DFT results

When B2O3 (P212121) is calculated with r2SCAN, the distance to the next valence band is 0.00 eV.

When Y2ScB6 (Pbam) is calculated with r2SCAN, the volume is 11.6 Å³/atom.

We ran r2SCAN on Ca2Mg3Ga (R-3m) and found that its quadrupole coupling size (Mg) is 1.81 MHz, its highest NQR line (Mg) is 0.526 MHz, its field gradient Vzz (Ga) is 1.74 ×10²¹ V/m², its field gradient's asymmetry (Ga) is 0.00, its quadrupole coupling size (Ga) is 7.21 MHz and its highest NQR line (Ga) is 3.60 MHz.

When V2W3Mo3 (Immm) is calculated with r2SCAN, the states at the Fermi level per eV per atom of its element (V 3d) is 0.65, the states at the Fermi level per eV per atom of its element (W 5d) is 0.29 and the states at the Fermi level per eV per atom of its element (Mo 4d) is 0.31.

When Ta3W (P2/m) is calculated with r2SCAN, the reflectance (450 nm) is 48 %, the reflectance (550 nm) is 48 %, the reflectance (633 nm) is 48 % and the reflectance (650 nm) is 48 %.

When HoAgSn (P63mc) is calculated with r2SCAN, the electrons per atom (filled shells, Ho 5d) is 2.2, the band centre from the Fermi level (filled shells, Ho 5d) is -2.63 eV, the electrons per atom (filled shells, Ag 4d) is 9.7, the band centre from the Fermi level (filled shells, Ag 4d) is -5.65 eV, the electrons per atom (filled shells, Sn 5s) is 1.4 and the band centre from the Fermi level (filled shells, Sn 5s) is -8.05 eV.

When CaNiPd3O8 (R-3m) is calculated with r2SCAN+U, the distance to the next valence band of its spin is 0.01 eV.

We ran r2SCAN+rVV10 on TlNpSe2F (P21/m) and found that its largest spin moment within a sphere is 2.56 μB.

When La2MgPd4Ge3 (P-4m2) is calculated with r2SCAN, the plasma frequency is 3.57 eV, the rms Fermi velocity is 4.74 ×10⁵ m/s, the resistivity times mean free path is 19.3 ×10⁻¹⁶ Ω m², the lowest plasma frequency is 2.32 eV, the highest plasma frequency is 4.05 eV and the resistivity times mean free path along best axis is 15.1 ×10⁻¹⁶ Ω m².

We ran r2SCAN on Sc3CuIn2 (P4/mmm) and found that its plasma frequency is 3.40 eV, its rms Fermi velocity is 4.23 ×10⁵ m/s, its resistivity times mean free path is 19.1 ×10⁻¹⁶ Ω m², its lowest plasma frequency is 1.65 eV, its highest plasma frequency is 3.99 eV and its resistivity times mean free path along best axis is 14.0 ×10⁻¹⁶ Ω m².

We ran r2SCAN+U on K2CdFeF6 (I4/mmm) and found that its nearest neighbours (Fe–F) is 1.99 Å, its nearest neighbours (Cd–F) is 2.19 Å and its nearest neighbours (K–F) is 3.00 Å.

We ran r2SCAN on Mn2Si (P-62m) and found that its interband ε2 (0.5 eV) is 35, its interband ε2 (0.75 eV) is 32, its interband ε2 (1 eV) is 30, its interband ε2 (1.25 eV) is 34, its interband ε2 (1.5 eV) is 28 and its interband ε2 (2 eV) is 20.

When Ag6HfF12 (R-3) is calculated with r2SCAN, the magnetisation is 0.080 T and the spin polarisation at Fermi level is -100 %.

We ran r2SCAN on Mn3Si (Pmmn) and found that its nearest neighbours (Mn–Si) is 2.53 Å and its nearest neighbours (Mn–Mn) is 2.54 Å.

We ran r2SCAN+rVV10 on NaBiPo2 (R-3m) and found that its quadrupole coupling size (Bi) is 18.4 MHz, its highest NQR line (Bi) is 3.06 MHz, its field gradient Vzz (Po) is -1.27 ×10²¹ V/m² and its field gradient's asymmetry (Po) is 0.00.

We ran r2SCAN on Ba2PrPaO6 (P21/c) and found that its field gradient Vzz (Ba) is -8.91 ×10²¹ V/m², its field gradient's asymmetry (Ba) is 0.02, its quadrupole coupling size (Ba) is 50.9 MHz, its highest NQR line (Ba) is 25.4 MHz, its field gradient Vzz (Pa) is 9.15 ×10²¹ V/m² and its field gradient's asymmetry (Pa) is 0.80.

We ran r2SCAN on Ti2Ni2CuAl5 (P4/mbm) and found that its field gradient Vzz (Ti) is -5.29 ×10²¹ V/m², its field gradient's asymmetry (Ti) is 0.08, its quadrupole coupling size (Ti) is 31.6 MHz, its highest NQR line (Ti) is 6.77 MHz, its field gradient Vzz (Ni) is 2.73 ×10²¹ V/m² and its field gradient's asymmetry (Ni) is 0.62.

We ran r2SCAN+U on FeSeO4·H2O (C2/c) and found that its field gradient Vzz (Se) is -3.50 ×10²¹ V/m² and its field gradient's asymmetry (Se) is 0.86.

We ran r2SCAN on InCr4Se8 (F-43m) and found that its net moment is 0.85 μB/atom.

We ran r2SCAN+rVV10 on C22H24CdCl2N8O2S2 (P-1) and found that its mean electron mass is 7.10 m_e.

When Ta6Mo5Sn (Immm) is calculated with r2SCAN, the permittivity at 633 nm (ε1) is 1.9 and the permittivity at 633 nm (ε2) is 29.

We ran r2SCAN on Ba2Ag6InAl (C2/m) and found that its mean Bader basin volume (Ba) is 30.4 Å³, its mean Bader basin volume (Ag) is 26.8 Å³, its mean Bader basin volume (In) is 27.8 Å³ and its mean Bader basin volume (Al) is 14.1 Å³.

When Ir2Cu3Zn4 (C2/m) is calculated with r2SCAN, the width of hyperbolic range is 0.00 eV and the mean interband ε2 from 800 to 2500 nm is 41.

We ran r2SCAN on Mg5Pd6P (Cmmm) and found that its mean Bader basin volume (Mg) is 5.5 Å³, its mean Bader basin volume (Pd) is 23.5 Å³ and its mean Bader basin volume (P) is 15.8 Å³.